{"compound": "titanium(II) fluoride (TiF₂)", "space_group": "No. 194", "method": "optB86b-vdW", "magnetization M [μB/atom]": 0.00}
{"compound": "KCdBSe3", "space_group": "Cc", "method": "r2SCAN+rVV10", "mean atomic volume [A^3/atom]": 25.9}
{"compound": "BaRe3N6", "space_group": "P-62m", "method": "DFT-r2SCAN", "magnetization M [μB/atom]": 0.00}
{"compound": "RuSiSe", "space_group": "No. 31", "method": "HSE06 with spin-orbit coupling where it matters, at 300 K", "hole density-of-states effective mass (HSE06) [mₑ]": 0.60}